Calculated properties

According to DFT-HSE06, substitutional Ga on the Ge site (Ga_Ge) in Ca2 Cu3 Ge1 (space group P6_3/mmc) (1 out of 6) (remark: doubtful: it includes the strain energy of another functional's geometry) has an energy of substitution of 0.20 eV.
According to PET-OMAD-S (machine-learned potential), substitutional Hf on the Ta site (Hf_Ta) in 2Ha-tantalum(IV) selenide (1 out of 8) (remark: doubtful: it includes the strain energy of another functional's geometry) has an energy of substitution of -0.56 eV.
According to DFT-HSE06, S substituting for N (site 1 of 6) in Sn2GeSi3N8 (space group Cm) (1 in 16) (remark: doubtful: it includes the strain energy of another functional's geometry) has an energy of substitution of 2.77 eV.
At the DFT-r2SCAN level, substitutional Ta on the Nb site (Ta_Nb) (site 5 of 5) in ordered NbAs0.5P0.5 (space group C2) (1 out of 16) shows an energy of substitution of 0.23 eV.
At the DFT-PBEsol level, substitutional P on the S site (P_S) (site 3 of 3) in ordered PbS0.75Se0.25 (space group Cmmm) (1 out of 12) shows an energy of substitution of 1.73 eV.
According to DFT-HSE06, B substituting for C (site 1 of 2) in Hf4C3O (space group Cmmm) (1 in 12) has an energy of substitution of 1.03 eV.
According to DFT-r2SCAN, substitutional Zn on the Cd site (Zn_Cd) in ilmenite cadmium metastannate (space group R-3) (1 out of 8) has an energy of substitution of -0.16 eV.
At the SevenNet-0 (machine-learned potential) level, Ta substituting for Ti (site 2 of 2) in Ti4InC2P (space group P-6m2) (1 in 16) shows an energy of substitution of 0.36 eV.
At the DFT-PBEsol level, substitutional Ga on the In site (Ga_In) in In1 S2 Y4 (space group P2_1/m) (1 out of 4) shows an energy of substitution of -0.12 eV.
According to PET-OMat-S (machine-learned potential), substitutional Sn on the Al site (Sn_Al) in Al1 Co1 Cu4 Ru2 (space group R3m) (1 out of 4) has an energy of substitution of 1.07 eV.
According to DFT-HSE06, substitutional Si on the Ga site (Si_Ga) in gallium sesquitelluride (space group I4_1md) (1 out of 12) (remark: doubtful: it includes the strain energy of another functional's geometry) has an energy of substitution of 1.88 eV.
At the DFT-r2SCAN level, Se substituting for Br in hexagonal LaBr3 (space group P63/m) (1 in 18) shows an energy of substitution of 2.34 eV.
According to SevenNet-0 (machine-learned potential), Sb substituting for Se in MgCd3Se4 (space group P-43m) (1 in 16) has an energy of substitution of 1.48 eV.
According to r2SCAN+D3(BJ), substitutional Bi on the As site (Bi_As) (site 1 of 2) in As2 Hf1 Mg1 (space group R3m) (1 out of 32) has an energy of substitution of 1.87 eV.
At the DFT-HSE06 level, substitutional Sc on the Zr site (Sc_Zr) (site 1 of 2) in Hf3 N8 Ta1 Zr4 (space group R-3m) (1 out of 8) shows an energy of substitution of -0.82 eV.
At the mBEEF level, substitutional Se on the Te site (Se_Te) (3-fold site) in Ag1 I1 Te3 (space group Pmna) (1 out of 24) (remark: doubtful: it includes the strain energy of another functional's geometry) shows an energy of substitution of 0.08 eV.